{"formula": "amorphous Si₄₂C₁₀O₆₄ cell representing H-free SiOC with 9 at.% C", "case": "one CH4 molecule, at rest in the lowest-energy site of one cell, centered 3.49 Å from the nearest atom of the pristine glass, shortest contact H–O 2.76 Å", "xc": "r2SCAN+rVV10", "remark": "the glass is a bond-switching model", "ω_harm of the guest (7th highest mode, fixed host) [1/cm]": 1320, "ω_harm of the guest (8th highest mode, fixed host) [1/cm]": 1310, "ω_harm of the guest (9th highest mode, fixed host) [1/cm]": 1310, "ω_harm of the guest (10th highest mode, fixed host) [1/cm]": 180, "ω_harm of the guest (11th highest mode, fixed host) [1/cm]": 110, "ω_harm of the guest (12th highest mode, fixed host) [1/cm]": 90}
{"formula": "gaseous MoHF2⁻", "case": "quintet, anion of: difluorohydridomolybdenum", "xc": "ωB97X-D3(BJ)", "harmonic vibrational wavenumber (mode 1 of 6, in increasing order) [1/cm]": 99, "harmonic vibrational wavenumber (mode 2 of 6, in increasing order) [1/cm]": 212, "harmonic vibrational wavenumber (mode 3 of 6, in increasing order) [1/cm]": 280, "harmonic vibrational wavenumber (mode 4 of 6, in increasing order) [1/cm]": 467, "harmonic vibrational wavenumber (mode 5 of 6, in increasing order) [1/cm]": 489, "harmonic vibrational wavenumber (mode 6 of 6, in increasing order) [1/cm]": 1692}
{"formula": "a-InGaZnO₄", "case": "Ga atom (bonded to 5 O; 3.14 Å from the defect) at an O vacancy holding two H (charge 0; as two H on metals; the missing O was bonded to 1 Ga and 2 Zn; nearest metals Zn at 1.5 Å, Zn at 2.7 Å, Zn at 2.8 Å, Zn at 3.5 Å and Ga at 3.5 Å)", "xc": "LAK on r2SCAN geometries", "remark": "such values missed their lab check; a learned potential made the glass; the structure isn't a minimum in HSE06; includes a lasting rearrangement of the glass", "⁷¹Ga quadrupolar coupling constant C_Q [MHz]": -13.5}
{"formula": "anatase-type TiO₂ containing 1 oxygen vacancy and 2 Ti-site Y for every 16 formula units", "case": "lowest arrangement found, stress-free, space group Pm, the ideal anatase cell's axes a ≤ b, single domain at 0 K and fixed strain", "xc": "DFT-LDA", "remark": "the same calculation in r2SCAN+rVV10 missed its lab check; the anatase cell is probably only metastable; a very soft mode makes the permittivity uncertain along one axis; functionals disagree on whether it's polar; the cell is polar, so this may be a frozen ferroelectric's response", "Tr(ε_static)/3": 66.0, "static dielectric tensor component εaa": 131, "static relative permittivity along the b axis": 43.5, "static εr along c": 23.3}
{"formula": "an O vacancy in amorphous In2O3", "case": "180-atom sample no. 7", "xc": "HSE06 (relaxed in HSE06) + transition-state theory with r2SCAN prefactors", "remark": "a learned potential made the glass; not checked against measurements; corrected for the glass's own relaxation", "log10 of the defect diffusion coefficient in cm²/s for charge state +2 at 100 °C": -21.7, "log10 of the defect diffusion coefficient in cm²/s for charge state +2 at 200 °C": -17.1, "log10 of the defect diffusion coefficient in cm²/s for charge state +2 at 300 °C": -14.0, "log10 of the defect diffusion coefficient in cm²/s for charge state +2 at 400 °C": -11.8}
{"formula": "otherwise H-covered Si(110)", "case": "band of the Si-H stretch of SiH3 bonded to Si (2 modes per cell) at the reacting site after the step Si2H6(g) → Si2H5* + H* (at two bonded surface atoms (bare Ge and bare Ge)), 1.3 nm² cell", "xc": "GGA-PBEsol", "remark": "not checked against measurements; the product may have lower forms; rough, from few k-points", "IIR per cell (in-plane, x + y) [km/mol]": 120}
{"formula": "HNMe2 adsorbed on fluorinated α-Al2O3(0001), with 15.3 bridging F per nm²", "case": "molecularly adsorbed at 0.73 per nm²", "xc": "r2SCAN+rVV10", "remark": "not checked against measurements", "adsorbate binding energy Eb (more negative = stronger binding) [eV]": -0.27}
{"formula": "bare, unpassivated (110) NiAl", "case": "Cl atom (bonded to Al and 2 Ni of the surface) of adsorbed atomic Cl, areal coverage of 1.08 per square nanometer", "xc": "r2SCAN ΔSCF on r2SCAN+rVV10 geometries", "remark": "its lab check passed, but had no case like this", "EB(Cl 2p3/2) (EF = 0, calibrated to one experimental line) [eV]": 198.86}
{"formula": "Mn_4 cluster on monolayer WSe₂", "case": "most stable configuration found, no reaction with the surface", "xc": "HSE06+D3(BJ)//r2SCAN+rVV10", "remark": "the same calculation in r2SCAN+rVV10 missed its lab check", "binding energy per atom relative to isolated adatoms (positive = bound) [eV]": 0.73, "per-atom atomization energy of the supported cluster, to free atoms and the bare surface [eV]": 1.17, "energy to split into supported clusters of 2 and 2 atoms [eV]": 1.69}
{"formula": "MoSi₂", "sg": "I4/mmm", "case": "C11b structure, equibiaxial tension in the (100) plane, out-of-plane stress relaxed", "xc": "RPBE", "mean in-plane Cauchy stress at a biaxial strain of 0.8% [GPa]": 3.63, "mean in-plane Cauchy stress at a biaxial strain of 2% [GPa]": 8.59, "mean in-plane Cauchy stress at a biaxial strain of 4% [GPa]": 15.6, "mean in-plane Cauchy stress at a biaxial strain of 6% [GPa]": 20.9, "mean in-plane Cauchy stress at a biaxial strain of 8% [GPa]": 24.6}
{"formula": "reaction RuCl2(CO)3(g) → Ru(s) + Cl2(g) + 3 CO(g)", "xc": "ωB97M(2) with measured sublimation enthalpies", "remark": "the same calculation in ωB97M-V missed its lab check", "ΔH(298 K) of reaction [eV]": 3.29}
{"formula": "InSb-I", "case": "point defect C_In", "xc": "HSE", "remark": "a further charge may be stable; this method missed its lab check", "maximum stable charge state [e]": 1, "lowest stable charge state [e]": 0.00}